At the DFT (PBEsol) level, defect chalcopyrite CdIn2Te4 (I-4) (-0.8% uniaxial strain along [001]) shows a hole mass (harmonic mean over directions) of 0.170 m_e, an energy relative to the unstrained cell of 0.166 meV/atom and a uniaxial stress, positive in tension of -0.189 GPa.

According to DFT (PBE), YSc2GaN4 (I4/mmm) has a hole mass (harmonic mean over directions) of 0.403 m_e.

According to DFT (PBE), CaCdF4 (P4/mmm) has a hole mass (harmonic mean over directions) of 2.029 m_e.

At the DFT (PBEsol) level, Ba2ZrPbO6 (Fm-3m) (+1.5% biaxial strain in the (111) plane, other dimensions held) (remark: doubtful) shows a hole mass (harmonic mean over directions) of 1.278 m_e.

At the GFN1-xTB (tight binding) level, alpha-Si3N4 ((0001) in-plane biaxial strain of +0.5%) shows a hole mass (harmonic mean over directions) of 2.410 m_e.

At the DFT (PBE) level, CaPbTe2 (P4/mmm) (remark: doubtful) shows a hole mass (harmonic mean over directions) of 0.144 m_e.

According to DFT (PBE), Zn4AlVO8 (P2/m) has a hole mass (harmonic mean over directions) of 0.737 m_e.

At the DFT (PBEsol) level, an isolated sheet of ZrTiSnS6 (lattice fixed to that of ZrTiSnSe6) shows a hole mass (harmonic mean over directions) of 0.409 m_e.

At the r2SCAN meta-GGA level, Ba2PbHfO6 (P4/mmm) (remark: doubtful) shows a hole mass (harmonic mean over directions) of 1.481 m_e.

At the DFT (PBEsol) level, SrAl2TiO6 (R32) shows a hole mass (harmonic mean over directions) of 1.304 m_e.

At the DFT (PBEsol) level, InCrV2O8 (C2/m) (remark: doubtful) shows a hole mass (harmonic mean over directions) of 3.685 m_e.

According to PBEsol+U, Pb2ZrTiO6 (Amm2) has a hole mass (harmonic mean over directions) of 0.553 m_e.

According to DFT (PBEsol), an isolated sheet of SnSe (under an in-plane biaxial strain of +1%) (remark: doubtful) has a hole mass (harmonic mean over directions) of 0.092 m_e.

At the r2SCAN meta-GGA level, PbH2 (P41212) (remark: doubtful) shows a hole mass (harmonic mean over directions) of 2.303 m_e.

According to DFT (PBE), CdZnV2O7 (C2) (remark: doubtful) has a hole mass (harmonic mean over directions) of 1.635 m_e.

According to rev-vdW-DF2, Bi2FeAlO6 (Pmm2) (remark: not the ground state; doubtful) has a hole mass (harmonic mean over directions) of 7.999 m_e.